First-principles data

Task: estimate the DFT (PBEsol) result for AgAuMgY (No. 216) (remark: without LO-TO splitting).
Answer: highest Γ-point phonon frequency 214 cm⁻¹

Task: estimate the rev-vdW-DF2 result for AsBiPSbY4 (No. 10).
Answer: DOS within ~0.2 eV of EF 0.163 states/eV per atom

Q: What does LDA (VWN) give for Mo9Ta2Ti (No. 71)?
A: The calculated VBM–CBM gap is 0.00 eV.

Q: What does DFT-LDA give for As2B3GaPSb (No. 8)?
A: The formation energy is 0.12 eV per atom.

Task: estimate the BEEF-vdW result for C4VW3 (No. 25).
Answer: V/N 10.3 Å³/atom

Q: What does RPA@r2SCAN give for Co2P2Ta (No. 164)?
A: The formation energy is -0.57 eV per atom.

Task: estimate the DFT (PBEsol) result for Ag2HgSe4Si (No. 31) (with the lattice vectors of Ag2HgSiS4).
Answer: lowest optical phonon frequency at Γ (imaginary shown as negative) -26.23 cm⁻¹

Task: estimate the MACE-MPA-0 (machine-learned potential) result for In2N4SnZn (No. 82).
Answer: elastic modulus C44 81.54 GPa, Poisson's ratio νH in the Hill approximation 0.313, longitudinal acoustic velocity (polycrystalline average) 5.610 km/s, shear sound speed (polycrystalline) 2.928 km/s and elastic-constant Debye temperature TD 395.8 K

Q: What does r2SCAN meta-GGA give for Al2Se3 (Imm2)?
A: The elastic-constant Debye temperature TD is 266.9 K.

Q: What does HSEsol give for Zr2Nb2CO3 (Cmmm) (on the lattice of Zr2Nb2CN3)?
A: The DOS within ~0.2 eV of EF is 0.351 states/eV per atom.

Q: What does r2SCAN meta-GGA give for CoSi (No. 62) ((001) plane strained biaxially by +2.4%)?
A: The first-shell Co bond distance (max.) is 2.367 angstrom and the out-of-plane strain ε⊥ for the (001) orientation is -1.836 %.

In experiments on unstrained GeO2 (rutile, P42/mnm), the optical gap is 5.35 eV (direct-allowed transition).
Task: estimate the WC result for alpha-PbO2-type GeO2 (Pbcn) (+3.6% shear strain between [001] and [010]).
Answer: calculated VBM–CBM gap 2.14 eV

Task: estimate the DFT-LDA result for Cs2HgSe2 (No. 139) (remark: doubtful: it includes the strain energy of another functional's geometry).
Answer: formation energy -0.85 eV per atom

Q: What does DFT (PBEsol) give for BiInO4 (No. 13) ((001) plane strained biaxially by +3%)?
A: The lowest optical phonon frequency at Γ (imaginary shown as negative) is 99.02 cm⁻¹.

Task: estimate the AM05 result for ScTi5W2Zn4 (I4/mmm).
Answer: magnetic moment 0.04 Bohr magnetons per atom

Task: estimate the DFT (PBEsol) result for CGe3PbSi3 (No. 38) ((010) plane strained biaxially by +1.5%).
Answer: V/N 19.0 Å³/atom